DFT results

Calculations on InCdAg6 [P4/mmm] with r²SCAN yield a bulk modulus of 94 GPa.
Calculations on MgP2 [Cmce] with LAK yield an electron effective mass of 0.22 m_e.
Calculations on kesterite SnZnCu2S4 (-3.6% uniaxial strain along [110]) with vdW-DF2 yield a calculated band gap of 0.00 eV.
With SevenNet-0 (machine-learned potential), we obtain for 2H-TaLiSe2 a lowest optical phonon at the zone centre (negative if imaginary) of 24.29 cm⁻¹.
With PBEsol+DMFT, we obtain for Al4Ni2CoW [P4/mmm] a largest lasting moment of a d shell in the paramagnet of 0.516 μB, a largest instantaneous moment of a d shell of 1.493 μB and a mass enhancement of the quasiparticles of 1.443.
With MACE-MPA-0 (machine-learned potential), we obtain for Rh2Pd2SbAs [P4mm] a formation energy of -0.42 eV/atom.
With EAM (force field), we obtain for AgCuTi [P6/mmm] (remark: without LO-TO splitting) a highest zone-center phonon of 330 cm-1.
Calculations on rock-salt CoO [Fm-3m] (+1.6% biaxial strain in the (110) plane, other dimensions held) with PBEsol+DMFT (remark: not the ground state) yield a largest lasting moment of a d shell in the paramagnet of 2.867 μB and a largest instantaneous moment of a d shell of 2.889 μB.